Computed values

Q: What does r2SCAN on r2SCAN+rVV10 geometries give for a vacuum-separated Hf₀.₅Zr₀.₅O₂ (112) slab containing 8 cation planes and constructed from the tetragonal structure (space group P42/nmc) (Miller indices referred to a 3.6 × 3.6 × 5.2 Å cell, alternating Hf and Zr planes, 1 H₂O adsorbed per 37 Å² cell on each surface) (remark: not checked against measurements)?
A: The E(parent bulk) − E(monoclinic P21/c bulk) is 114.1 meV per cation.

Task: estimate the r2SCAN on r2SCAN+rVV10 geometries result for a free-standing (001) film of 6 cation layers cut from polar orthorhombic (Pca21) HfO2 (polar axis c, with 4 H2O taken up on each face per 26 Å² cell, faces named by its polarization as cut) (remark: not checked against measurements).
Answer: E(parent bulk) − E(monoclinic P21/c bulk) 61.7 meV per cation